Task: estimate the r2SCAN+rVV10 result for TaSe$_2$ (C2/m).
Answer: formation energy -0.92 eV per atom

Q: What does r²SCAN give for Ti$_4$Ir$_2$O (Fd$\bar{3}$m) (NM calculation)?
A: The formation energy is -1.43 eV per atom.

Q: What does r2SCAN+rVV10 give for Zn$_4$GeTe$_5$ (P3m1)?
A: The formation energy is -0.42 eV per atom.

Q: What does r²SCAN give for K4Ba4Bi4HfSn3O24 (I4mm)?
A: The formation energy is -2.00 eV per atom.

Q: What does GGA-PBEsol give for RbAg$_2$Se$_2$ (P4/mmm)?
A: The formation energy is -0.43 eV per atom.

Q: What does r²SCAN give for YZr$_2$N$_3$ (I4/mmm)?
A: The formation energy is -1.92 eV per atom.

Task: estimate the r²SCAN result for NaTi3C2O2 (R-3m).
Answer: formation energy -1.91 eV per atom

Q: What does r²SCAN give for Ti$_2$FeNi$_{13}$Zn$_8$Ga$_2$Al$_4$ (Amm2)?
A: The formation energy is -0.40 eV per atom.

Q: What does GGA-PBEsol give for KSc$_{21}$B$_{24}$Sb$_6$N$_6$ (P$\bar{6}$2m)?
A: The formation energy is -1.07 eV per atom.

Task: estimate the r²SCAN result for Ba2Gd5Sb3Te4 (P3m1).
Answer: formation energy -1.60 eV per atom

Q: What does r²SCAN give for Ba8Ta15TcO47F (P1)?
A: The formation energy is -3.21 eV per atom.

Q: What does r²SCAN give for Cs$_2$NaTa$_2$As$_4$O$_{12}$Cl (Fd$\bar{3}$)?
A: The formation energy is -2.02 eV per atom.

Q: What does r²SCAN give for CaB$_2$C$_2$ (I4/mcm)?
A: The formation energy is -0.43 eV per atom.

Q: What does r2SCAN+rVV10 give for Ni$_7$AuGa$_{16}$S$_{32}$ (C2/m)?
A: The formation energy is -0.71 eV per atom.

Q: What does HSE give for SrCu2O4 (P4/mnc)?
A: The formation energy is -1.16 eV per atom.

Q: What does r2SCAN+rVV10 give for CsTa8Si2Te8 (#83)?
A: The formation energy is -0.67 eV per atom.

Q: What does DFT-LDA give for La$_2$NiP (Cmcm)?
A: The formation energy is -0.88 eV per atom.

Task: estimate the r²SCAN result for Mg$_6$B$_{14}$O$_{25}$(PO$_4$)Cl (F23).
Answer: formation energy -2.69 eV per atom

Q: What does r²SCAN give for Y$_5$MgAl$_3$ (P6$_3$/mcm)?
A: The formation energy is -0.34 eV per atom.

Q: What does r²SCAN give for Ni$_3$Ge$_2$ (P$\bar{6}$m2)?
A: The formation energy is -0.22 eV per atom.

Task: estimate the r²SCAN result for Ti$_{47}$RuBeGe$_{47}$ (Pm).
Answer: formation energy -0.61 eV per atom

Q: What does HSE06+D3 give for PbI$_2$ (Ibam)?
A: The formation energy is -0.53 eV per atom.
Experimentally, PbI2 (trigonal, P-3m1) has a formation enthalpy of -175.5 kJ/mol (298 K).

Task: estimate the r²SCAN result for LiTiO2 (I41/amd).
Answer: formation energy -2.87 eV per atom

Q: What does r²SCAN give for ZrTa$_2$O$_7$ (C2/c)?
A: The formation energy is -3.27 eV per atom.